TaMo2 (Fd-3m), on the lattice of TaCr2
functional: GGA-PBEsol
bulk modulus B0: 531 GPa